r²SCAN run on Ta-Ir compound TaIr (#62) finished: crystallographic density Dx = 19.07 g cm⁻³, average nearest-neighbor distance at the 11-coordinate Ir site = 2.794 Å
MS1 run on thorium tin selenide ThSnSe3 (#11) finished: calculated bandgap = 1.09 eV